Calculated properties

RPBE on rescaled r2SCAN geometries gives interstitial N in Au (space group Fm-3m) (under 1 bar each of NH3 and H2, if no compound forms) (remark: the same calculation in r2SCAN missed its lab check on heats of solution) a log10 of the equilibrium concentration of dissolved N in atoms per host atom at 100 °C of -60.0, a log10 of the equilibrium concentration of dissolved N in atoms per host atom at 400 °C of -32.6 and a log10 of the equilibrium concentration of dissolved N in atoms per host atom at 800 °C of -19.6.